{"compound": "monoclinic LiCuAlBS4", "space_group": "Pc, No. 7", "method": "r²SCAN", "energy separation to the next conduction band at the CBM [eV]": 0.95, "minimum splitting between the top two valence bands near the VBM [eV]": 0.01, "lowest hole effective mass in any crystal direction [m_e]": 1.69, "effective hole mass m_h* along the direction of largest mass [m_e]": 3.88, "absolute VBM offset between spin channels [eV]": 0.00, "VB1–VB2 splitting at the VBM [eV]": 0.31}
{"compound": "monoclinic InAsO4", "space_group": "C2/m, No. 12", "method": "r²SCAN+rVV10", "energy separation to the next conduction band at the CBM [eV]": 2.92, "minimum splitting between the top two valence bands near the VBM [eV]": 0.00, "lowest hole effective mass in any crystal direction [m_e]": 3.31, "effective hole mass m_h* along the direction of largest mass [m_e]": 8.20, "absolute VBM offset between spin channels [eV]": 0.00, "VB1–VB2 splitting at the VBM [eV]": 0.06}
{"compound": "tetragonal KAg2VO4", "space_group": "I4/mcm, No. 140", "method": "r²SCAN+rVV10", "energy separation to the next conduction band at the CBM [eV]": 1.28, "minimum splitting between the top two valence bands near the VBM [eV]": 0.00, "lowest hole effective mass in any crystal direction [m_e]": 3.81, "effective hole mass m_h* along the direction of largest mass [m_e]": 4.40, "absolute VBM offset between spin channels [eV]": 0.00, "VB1–VB2 splitting at the VBM [eV]": 0.00}
{"compound": "orthorhombic Na2SrTeI2", "space_group": "Ibam, No. 72", "method": "r²SCAN+rVV10", "energy separation to the next conduction band at the CBM [eV]": 0.08, "minimum splitting between the top two valence bands near the VBM [eV]": 0.03, "lowest hole effective mass in any crystal direction [m_e]": 0.37, "absolute VBM offset between spin channels [eV]": 0.00, "VB1–VB2 splitting at the VBM [eV]": 0.27}
{"compound": "Cu3GaAl10O18", "space_group": "P1", "method": "r²SCAN", "energy separation to the next conduction band at the CBM [eV]": 1.00, "minimum splitting between the top two valence bands near the VBM [eV]": 0.00, "lowest hole effective mass in any crystal direction [m_e]": 2.21, "absolute VBM offset between spin channels [eV]": 0.00, "VB1–VB2 splitting at the VBM [eV]": 0.00}
{"compound": "triclinic Ca3As2S6", "space_group": "P-1, No. 2", "method": "r²SCAN", "energy separation to the next conduction band at the CBM [eV]": 0.53, "minimum splitting between the top two valence bands near the VBM [eV]": 0.68, "lowest hole effective mass in any crystal direction [m_e]": 0.63, "effective hole mass m_h* along the direction of largest mass [m_e]": 1.53, "absolute VBM offset between spin channels [eV]": 0.00, "VB1–VB2 splitting at the VBM [eV]": 0.79}
{"compound": "pyrite-type GeN2", "method": "r²SCAN", "energy separation to the next conduction band at the CBM [eV]": 1.46, "minimum splitting between the top two valence bands near the VBM [eV]": 0.00, "lowest hole effective mass in any crystal direction [m_e]": 0.56, "effective hole mass m_h* along the direction of largest mass [m_e]": 0.56, "absolute VBM offset between spin channels [eV]": 0.00, "VB1–VB2 splitting at the VBM [eV]": 0.00}
{"compound": "monoclinic Na6Ta4O13", "space_group": "P2_1, No. 4", "method": "a calculation of effective masses (r²SCAN on HSE06's structure, without spin-orbit coupling)", "energy separation to the next conduction band at the CBM [eV]": 0.01, "minimum splitting between the top two valence bands near the VBM [eV]": 0.00, "lowest hole effective mass in any crystal direction [m_e]": 2.44, "absolute VBM offset between spin channels [eV]": 0.00, "VB1–VB2 splitting at the VBM [eV]": 0.02}
{"compound": "tetragonal AlGeSbO6", "space_group": "P4_2nm, No. 102", "method": "r²SCAN+rVV10", "energy separation to the next conduction band at the CBM [eV]": 2.04, "minimum splitting between the top two valence bands near the VBM [eV]": 0.49, "lowest hole effective mass in any crystal direction [m_e]": 1.24, "effective hole mass m_h* along the direction of largest mass [m_e]": 1.78, "absolute VBM offset between spin channels [eV]": 0.00, "VB1–VB2 splitting at the VBM [eV]": 0.82}
{"compound": "cubic Sb(SO4)F3", "space_group": "P2_13, No. 198", "method": "r²SCAN+rVV10", "energy separation to the next conduction band at the CBM [eV]": 1.18, "minimum splitting between the top two valence bands near the VBM [eV]": 0.00, "absolute VBM offset between spin channels [eV]": 0.00, "VB1–VB2 splitting at the VBM [eV]": 0.00}
{"compound": "wurtzite AlAs", "method": "r²SCAN+rVV10", "energy separation to the next conduction band at the CBM [eV]": 0.36, "minimum splitting between the top two valence bands near the VBM [eV]": 0.00, "lowest hole effective mass in any crystal direction [m_e]": 0.71, "effective hole mass m_h* along the direction of largest mass [m_e]": 1.12, "absolute VBM offset between spin channels [eV]": 0.00, "VB1–VB2 splitting at the VBM [eV]": 0.00}
{"compound": "hexagonal InVI3", "space_group": "P6_3/mmc, No. 194", "method": "r²SCAN+rVV10", "energy separation to the next conduction band at the CBM [eV]": 0.00, "minimum splitting between the top two valence bands near the VBM [eV]": 0.00, "lowest hole effective mass in any crystal direction [m_e]": 2.75, "effective hole mass m_h* along the direction of largest mass [m_e]": 6.43, "absolute VBM offset between spin channels [eV]": 0.00, "VB1–VB2 splitting at the VBM [eV]": 0.00}